{"compound": "orthorhombic Sr3TaF11", "space_group": "Cmce", "method": "r²SCAN+rVV10", "net magnetic moment μ [μB per atom]": 0.0}
{"compound": "hexagonal La7Pd3", "space_group": "P63mc", "method": "r2SCAN", "net magnetic moment μ [μB per atom]": 0.0}
{"compound": "rhombohedral Li4MgN2", "space_group": "R-3m", "method": "r2SCAN", "net magnetic moment μ [μB per atom]": 0.0}
{"compound": "HfTi2Nb2C4As", "space_group": "R-3m", "method": "r2SCAN", "net magnetic moment μ [μB per atom]": 0.0}